First-principles data

Compound & Space group & Theory & Volume per atom [A^3/atom] \\
\hline
trigonal Y2Pd6In & P-3m1 & DFT-PBEsol & 18.3 \\